DFT results

Task: estimate the DFT-PBEsol result for BAlN2 [Pca21] (-3% biaxial strain in the (001) plane).
Answer: effective mass of electrons 0.50 m₀

Q: What does DFT (r2SCAN) give for triclinic Mg4Sn3GeN8 [#1]?
A: The effective mass of electrons is 0.20 m₀.

Task: estimate the r²SCAN+D3(BJ) result for NOIF4 [I4cm] (at 1 GPa).
Answer: cell volume per atom 14.9 Å3/atom

Q: What does DFT-PBEsol give for orthorhombic BaGa4O7 [#31] (ε_biax = +0.5% in the (001) plane)?
A: The effective mass of electrons is 0.33 m₀.

Q: What does rVV10 give for trigonal W2Re2S3Te5 [#156]?
A: The heat of formation is -0.07 eV atom⁻¹.

Q: What does DFT (LDA) give for HgClI [P21/m]?
A: The effective mass of electrons is 0.43 m₀.

Q: What does v2-sregTM give for Cu2SnTe3 [Imm2]?
A: The calculated band gap is 0.00 eV.

Task: estimate the TPSS result for hexagonal RhRu7 [#187] (at 10 gigapascals).
Answer: D(E) averaged from about 0.2 eV below to about 0.2 eV above E_F 1.381 states/eV per atom

Q: What does hybrid DFT (HSE06) give for tetragonal La2Ir3GaSi4 [#115] (remark: doubtful: it includes the strain energy of another functional's geometry)?
A: The heat of formation is -0.99 eV atom⁻¹.

Q: What does DFT (r2SCAN) give for In2Al5As6Sb [R3m] (+1.5% uniaxial strain along [1-100])?
A: The mean lateral strain ε_lat is -0.359 %.

Task: estimate the PBEsol+DMFT result for orthorhombic Ni3Fe [#59] ((001) biaxial strain, ε_∥ = -3%, ε_⊥ = 0).
Answer: calculated band gap 0.00 eV

Task: estimate the hybrid DFT (HSE06) result for monoclinic potassium carbonate [#11] (at the lattice parameters of Ag2CO3).
Answer: calculated minimum vertical band gap 7.172 eV